Simulation summary

Ge2BiSb3Te4Se4 (space group Cm, monoclinic) was studied in r2SCAN (remark: doubtful: it includes the strain energy of another functional's geometry), where its alloy formation enthalpy from the Cm parent compounds Ge2BiSb3Te8 and Ge2BiSb3Se8 equals 29.12 meV/atom.